First-principles data

| compound | space group | system | method | remark | result |
|---|---|---|---|---|---|
| L12 Ir₃V | - | magnesium replacing vanadium, dopant: Mg, 25% | GGA-PBEsol | - | density of states within about 0.4 eV of the Fermi energy 0.708 states/eV per atom |
| SZr₂ | No. 164 | tellurium replacing sulfur, sublattice concentration 1/9 | DFT-LDA | - | density of states within about 0.4 eV of the Fermi energy 0.539 states/eV per atom |
| Au₄BiIn₇ | No. 215 | cadmium replacing indium (site 1 of 3), sublattice concentration 1/14 | GGA-PBEsol | - | density of states within about 0.4 eV of the Fermi energy 0.341 states/eV per atom |
| purple plague (Al₂Au) | - | molybdenum replacing gold, dopant: Mo, 25% | HSE03 | - | density of states within about 0.4 eV of the Fermi energy 0.382 states/eV per atom |
| V₄W₅ | No. 139 | - | HSE | - | density of states within about 0.4 eV of the Fermi energy 0.689 states/eV per atom |
| AsCoCu | No. 129 | bismuth replacing arsenic, sublattice concentration 1/8 | GGA-PBEsol | - | density of states within about 0.4 eV of the Fermi energy 0.685 states/eV per atom; spin polarisation in the vicinity of the Fermi level 2.65 %; total spin moment per cell 0.692 μ_B; largest on-site spin moment 0.086 μ_B |
| HfMgPtZn | No. 216 | - | vdW-DF-C09 | - | density of states within about 0.4 eV of the Fermi energy 0.418 states/eV per atom |
| CHf₄N₆Ti₃ | No. 160 | - | r2SCAN+rVV10 | - | density of states within about 0.4 eV of the Fermi energy 0.335 states/eV per atom |
| WMoPtAl9 | P312 | neutral W-on-Al antisite (site 2 of 4), 36-atom cell | optPBE-vdW | - | density of states within about 0.4 eV of the Fermi energy 0.514 states/eV per atom |
| Au₃Ca₂Ga₄In | No. 115 | cadmium replacing gallium (site 1 of 3), dopant: Cd, 25% | TM | - | density of states within about 0.4 eV of the Fermi energy 0.416 states/eV per atom |
| AlHfPt | No. 157 | neutral platinum vacancy (next to 6 Al and 3 Hf), 27-atom simulation cell | GGA-PBEsol | - | density of states within about 0.4 eV of the Fermi energy 0.459 states/eV per atom |
| NbS₃Se₅W₃ | No. 156 | phosphorus replacing sulfur (site 1 of 3), sublattice concentration 1/9 | optB88-vdW | - | density of states within about 0.4 eV of the Fermi energy 0.345 states/eV per atom |
| Ba₂FeNbO₆ | No. 123 | tantalum replacing niobium, sublattice concentration 1/4 | GGA-PBEsol | not the ground state | density of states within about 0.4 eV of the Fermi energy 0.216 states/eV per atom; spin polarisation in the vicinity of the Fermi level -44.72 %; total spin moment per cell 15.68 μ_B; largest on-site spin moment 3.421 μ_B |
| AgAl₂Au | No. 2 | - | HSE | - | density of states within about 0.4 eV of the Fermi energy 0.185 states/eV per atom |
| Au₃SrZn₂ | No. 191 | lithium replacing zinc, dopant: Li, 16.7% | r²SCAN | - | density of states within about 0.4 eV of the Fermi energy 0.373 states/eV per atom |
| Sn2GeSi | P-6m2 | Sb substituting for Si, 1 in 8 | BEEF-vdW | doubtful | density of states within about 0.4 eV of the Fermi energy 0.196 states/eV per atom |